Calculated properties

compound	space group	theory	remark	directionally averaged hole effective mass (harmonic mean) [m_0]
Mg2BeSe3	Cc	r2SCAN+D3(BJ)-ATM	-	0.573
orthorhombic Ge1 Hf1 O8 Sn2	No. 65	TASK	-	1.691
trigonal Ba2 Mg1 O3	No. 164	SG4	-	1.017
tetragonal Al1 Br4 Cu1	No. 82	hybrid DFT (HSE06)	doubtful	2.740